Calculated properties

Within SevenNet-l3i5 (machine-learned potential), ordered Hf0.2Zr0.8O2 (space group No. 87) is found to have a volume per atom of 11.3 Å³/atom.